Simulation summary

r2SCAN+rVV10 on rescaled r2SCAN geometries run on TiN (space group Fm-3m), interstitial I, I takes a site of N and pushes that atom out, under 1 bar of I2, if no compound forms (remark: not checked against measurements; the small cell strains the interstitial, raising its energy) finished: log10 of the iodine solubility (atoms per host atom) at 100 °C = -206.8, log10 of the iodine solubility (atoms per host atom) at 400 °C = -116.7, log10 of the iodine solubility (atoms per host atom) at 800 °C = -74.9
r2SCAN+rVV10 on rescaled r2SCAN geometries run on Rh (space group Fm-3m), interstitial I, under 1 bar each of HI and H2, if no compound forms (remark: not checked against measurements; the small cell strains the interstitial, raising its energy) finished: log10 of the iodine solubility (atoms per host atom) at 100 °C = -120.9, log10 of the iodine solubility (atoms per host atom) at 400 °C = -69.2, log10 of the iodine solubility (atoms per host atom) at 800 °C = -45.1
PBEsol on rescaled r2SCAN geometries run on CuAl2 (copper dialuminide) (space group I4/mcm, no. 140), I_i, 1 bar I2 atmosphere, in the absence of compound formation (remark: not checked against measurements; the small cell strains the interstitial, raising its energy) finished: log10 of the iodine solubility (atoms per host atom) at 100 °C = -57.6, log10 of the iodine solubility (atoms per host atom) at 400 °C = -33.8, log10 of the iodine solubility (atoms per host atom) at 800 °C = -22.7
r2SCAN+rVV10 on rescaled r2SCAN geometries run on Cu (copper) (space group Fm-3m, no. 225), I_i, I_Cu plus the kicked-out Cu atom, p_I2 = 1 bar, competing compounds not considered (remark: not checked against measurements; the small cell strains the interstitial, raising its energy) finished: log10 of the iodine solubility (atoms per host atom) at 100 °C = -89.5, log10 of the iodine solubility (atoms per host atom) at 400 °C = -51.1, log10 of the iodine solubility (atoms per host atom) at 800 °C = -33.3